Compound  Space group  Case  Functional  Remark  Calculated bandgap energy [eV]  experimental value
NiLa2O2  I4/mmm  -  DFT-HSE06  -  0.0  -
Mg2SeTe  P3m1  biaxial ε∥ = -0.5%, (0001) plane  DFT-PBEsol  -  1.7  -
W2ZrS5Se  Cm  at 3 gigapascals  rVV10  -  0.0  -
Fe4Eu2AsP3  Amm2  -  HSEsol  -  0.0  -
Ca4SbTe2Cl  I4/mmm  -  HSE12s+SOC  -  1.8  -
Ta2Ge  I4/mcm  using the Hf2Ge cell parameters  DFT-HSE06  -  0.0  unstrained Ta2Ge (phase not stated): band gap = 0 eV (a metal, no gap)
BaCO3  R3m  biaxial ε∥ = -1%, (0001) plane  DFT-HSE06  -  6.3  -
Zn3Sr2Ge  R-3m  -  DFT-HSE06  -  0.0  -
AlRu4Ta3  Cmmm  -  DFT-HSE06  -  0.0  -
Ti5Mo3  Pmm2  -  DFT-PBEsol  -  0.0  Ti0.625Mo0.375 (alloy, bcc, Im-3m): band gap = 0 eV (a metal, no gap)
ThOHI  R-3m  -  r2SCAN+D4  -  3.0  -
Al2In3P3As2  Imm2  -  r2SCANh  -  2.0  -
AlZnTi6  Pm-3  -  HSEsol  -  0.0  -
Sn3Ge2Te10  P-3m1  -  r2SCAN+rVV10  doubtful: it relaxed to a cell whose proportions differ from the given one's by over 8%  0.0  -
Hg2SnGeP4  I-4  -  DFT-HSE06  -  0.6  -
SnScTe  P4/nmm  -  DFT (LDA)  -  0.0  -
thortveitite (Sc2Si2O7)  C2/m  -  revPBE0  -  7.2  -
Ru5MoSi4  P4/mmm  -  DFT-HSE06  -  0.0  -
Al3InN4  Pm  -  DFT-HSE06  -  3.4  -
VS  P-6m2  -  DFT-HSE06  -  0.0  -
Zr2Ir3Cd2  R-3m  +1.2% uniaxial strain along [1-100]  rMS-RPBEl  -  0.0  -
IrTeS2  C2/m  -  DFT-r2SCAN  -  0.0  -
MgLu2HfO6  R-3  -  DFT-r2SCAN  -  5.0  -
In2Au2TeSe3  C2  -  LAK  -  1.2  -